Computed values

Q: What does HSE06 give for the (101) surface of MgSc3Fe2 (space group P4/mmm) (11.9 Å film) (remark: doubtful: it includes the strain energy of another functional's geometry)?
A: The surface energy is 0.2 J/m^2.